When Cd3BeO4 (Pmn21) (at 300 K) is calculated with DFT-r2SCAN, the single-grain lattice thermal conductivity κl (a axis, 100 nm grain) is 3.2 W m-1 K-1, the lattice thermal conductivity κL of an individual 100 nm crystallite along the b axis is 2.5 W m-1 K-1 and the intragranular κ_lat along the c axis (grain size 100 nm) is 4.1 W m-1 K-1.
We ran r2SCAN+rVV10 on BiAsTeSe2 (R3m) (at 300 K) and found that its single-grain lattice thermal conductivity κl (a axis, 100 nm grain) is 1.5 W m-1 K-1, its lattice thermal conductivity κL of an individual 100 nm crystallite along the b axis is 1.5 W m-1 K-1 and its intragranular κ_lat along the c axis (grain size 100 nm) is 0.35 W m-1 K-1.
When MnSc2CrO6 (P21/c) (at 600 K) is calculated with r2SCAN+U, the single-grain lattice thermal conductivity κl (a axis, 100 nm grain) is 3.6 W m-1 K-1, the lattice thermal conductivity κL of an individual 100 nm crystallite along the b axis is 4.2 W m-1 K-1 and the intragranular κ_lat along the c axis (grain size 100 nm) is 2.7 W m-1 K-1.
When Ga2Al2GeO8 (C2/m) (at 600 K) is calculated with DFT-r2SCAN, the single-grain lattice thermal conductivity κl (a axis, 100 nm grain) is 3.1 W m-1 K-1, the lattice thermal conductivity κL of an individual 100 nm crystallite along the b axis is 9.2 W m-1 K-1 and the intragranular κ_lat along the c axis (grain size 100 nm) is 4.2 W m-1 K-1.
We ran r2SCAN+rVV10 on CrSbS4 (C2/m) (at 300 K) and found that its single-grain lattice thermal conductivity κl (a axis, 100 nm grain) is 1.3 W m-1 K-1, its lattice thermal conductivity κL of an individual 100 nm crystallite along the b axis is 17 W m-1 K-1 and its intragranular κ_lat along the c axis (grain size 100 nm) is 11 W m-1 K-1.
We ran DFT-r2SCAN on GaVO4 (C2/m) (at 300 K) and found that its single-grain lattice thermal conductivity κl (a axis, 100 nm grain) is 2.9 W m-1 K-1, its lattice thermal conductivity κL of an individual 100 nm crystallite along the b axis is 5.8 W m-1 K-1 and its intragranular κ_lat along the c axis (grain size 100 nm) is 2.5 W m-1 K-1.
When Ca3Ga4O9 (Cmm2) (at 600 K) is calculated with DFT-r2SCAN, the single-grain lattice thermal conductivity κl (a axis, 100 nm grain) is 1.4 W m-1 K-1, the lattice thermal conductivity κL of an individual 100 nm crystallite along the b axis is 1.4 W m-1 K-1 and the intragranular κ_lat along the c axis (grain size 100 nm) is 1.4 W m-1 K-1.
When Na4BeAlSi4O12Cl (I-4) (at 300 K) is calculated with DFT-r2SCAN, the single-grain lattice thermal conductivity κl (a axis, 100 nm grain) is 2.4 W m-1 K-1, the lattice thermal conductivity κL of an individual 100 nm crystallite along the b axis is 2.4 W m-1 K-1 and the intragranular κ_lat along the c axis (grain size 100 nm) is 2.2 W m-1 K-1.
We ran DFT-r2SCAN on monoclinic ScOF (P21/c) (at 600 K) and found that its single-grain lattice thermal conductivity κl (a axis, 100 nm grain) is 3.0 W m-1 K-1, its lattice thermal conductivity κL of an individual 100 nm crystallite along the b axis is 4.1 W m-1 K-1 and its intragranular κ_lat along the c axis (grain size 100 nm) is 4.6 W m-1 K-1.
When Ce2CdO2Se2 (P42/nmc) (at 600 K) is calculated with DFT-r2SCAN, the single-grain lattice thermal conductivity κl (a axis, 100 nm grain) is 2.4 W m-1 K-1, the lattice thermal conductivity κL of an individual 100 nm crystallite along the b axis is 2.4 W m-1 K-1 and the intragranular κ_lat along the c axis (grain size 100 nm) is 0.53 W m-1 K-1.
When Ca2TaWO6 (R3) (at 300 K) is calculated with r2SCAN+U, the single-grain lattice thermal conductivity κl (a axis, 100 nm grain) is 2.9 W m-1 K-1, the lattice thermal conductivity κL of an individual 100 nm crystallite along the b axis is 2.9 W m-1 K-1 and the intragranular κ_lat along the c axis (grain size 100 nm) is 2.2 W m-1 K-1.
When In3CrO6 (R-3) (at 600 K) is calculated with r2SCAN+U, the single-grain lattice thermal conductivity κl (a axis, 100 nm grain) is 4.1 W m-1 K-1, the lattice thermal conductivity κL of an individual 100 nm crystallite along the b axis is 4.1 W m-1 K-1 and the intragranular κ_lat along the c axis (grain size 100 nm) is 3.3 W m-1 K-1.
When Sr2BiInO6 (P21/c) (at 600 K) is calculated with DFT-r2SCAN, the single-grain lattice thermal conductivity κl (a axis, 100 nm grain) is 1.7 W m-1 K-1, the lattice thermal conductivity κL of an individual 100 nm crystallite along the b axis is 1.6 W m-1 K-1 and the intragranular κ_lat along the c axis (grain size 100 nm) is 1.7 W m-1 K-1.
When Ni5(SeO3)4Br2 (P-1) (at 300 K) is calculated with r2SCAN+U, the single-grain lattice thermal conductivity κl (a axis, 100 nm grain) is 2.2 W m-1 K-1, the lattice thermal conductivity κL of an individual 100 nm crystallite along the b axis is 1.6 W m-1 K-1 and the intragranular κ_lat along the c axis (grain size 100 nm) is 1.2 W m-1 K-1.
We ran DFT-r2SCAN on AgInSnS4 (Imma) (at 300 K) and found that its single-grain lattice thermal conductivity κl (a axis, 100 nm grain) is 1.6 W m-1 K-1, its lattice thermal conductivity κL of an individual 100 nm crystallite along the b axis is 1.3 W m-1 K-1 and its intragranular κ_lat along the c axis (grain size 100 nm) is 1.4 W m-1 K-1.
We ran DFT-r2SCAN on AlTaO4 (Pnc2) (at 600 K) and found that its single-grain lattice thermal conductivity κl (a axis, 100 nm grain) is 3.6 W m-1 K-1, its lattice thermal conductivity κL of an individual 100 nm crystallite along the b axis is 3.3 W m-1 K-1 and its intragranular κ_lat along the c axis (grain size 100 nm) is 2.7 W m-1 K-1.
We ran DFT-r2SCAN on MnGa2Se2S2 (P1) (at 600 K) and found that its single-grain lattice thermal conductivity κl (a axis, 100 nm grain) is 1.9 W m-1 K-1, its lattice thermal conductivity κL of an individual 100 nm crystallite along the b axis is 2.0 W m-1 K-1 and its intragranular κ_lat along the c axis (grain size 100 nm) is 2.8 W m-1 K-1.
When NiAl2S4 (P4122) (at 600 K) is calculated with DFT-r2SCAN, the single-grain lattice thermal conductivity κl (a axis, 100 nm grain) is 3.5 W m-1 K-1, the lattice thermal conductivity κL of an individual 100 nm crystallite along the b axis is 3.5 W m-1 K-1 and the intragranular κ_lat along the c axis (grain size 100 nm) is 3.7 W m-1 K-1.
When MnRh2Te2Se2 (C2/m) (at 300 K) is calculated with DFT-r2SCAN (remark: metallic, and in good metals electrons carry most of the heat; the lattice part leaves out scattering by electrons, so may be too high), the single-grain lattice thermal conductivity κl (a axis, 100 nm grain) is 1.6 W m-1 K-1, the lattice thermal conductivity κL of an individual 100 nm crystallite along the b axis is 3.6 W m-1 K-1 and the intragranular κ_lat along the c axis (grain size 100 nm) is 2.6 W m-1 K-1.
When BaMn2O4 (P21/m) (at 300 K) is calculated with r2SCAN+U, the single-grain lattice thermal conductivity κl (a axis, 100 nm grain) is 9.2 W m-1 K-1, the lattice thermal conductivity κL of an individual 100 nm crystallite along the b axis is 3.0 W m-1 K-1 and the intragranular κ_lat along the c axis (grain size 100 nm) is 2.3 W m-1 K-1.
When CaPdVO5 (P-1) (at 600 K) is calculated with DFT-r2SCAN, the single-grain lattice thermal conductivity κl (a axis, 100 nm grain) is 1.6 W m-1 K-1, the lattice thermal conductivity κL of an individual 100 nm crystallite along the b axis is 1.5 W m-1 K-1 and the intragranular κ_lat along the c axis (grain size 100 nm) is 2.1 W m-1 K-1.
When CaMnTi2O6 (P42mc) (at 300 K) is calculated with r2SCAN+U, the single-grain lattice thermal conductivity κl (a axis, 100 nm grain) is 3.3 W m-1 K-1, the lattice thermal conductivity κL of an individual 100 nm crystallite along the b axis is 3.3 W m-1 K-1 and the intragranular κ_lat along the c axis (grain size 100 nm) is 2.6 W m-1 K-1.
We ran DFT-r2SCAN on CuAl5Se8 (P-42m) (at 600 K) and found that its single-grain lattice thermal conductivity κl (a axis, 100 nm grain) is 2.2 W m-1 K-1, its lattice thermal conductivity κL of an individual 100 nm crystallite along the b axis is 2.2 W m-1 K-1 and its intragranular κ_lat along the c axis (grain size 100 nm) is 1.1 W m-1 K-1.
When LiHo3Ge2O8F2 (C2/c) (at 300 K) is calculated with DFT-r2SCAN, the single-grain lattice thermal conductivity κl (a axis, 100 nm grain) is 2.0 W m-1 K-1, the lattice thermal conductivity κL of an individual 100 nm crystallite along the b axis is 2.0 W m-1 K-1 and the intragranular κ_lat along the c axis (grain size 100 nm) is 2.1 W m-1 K-1.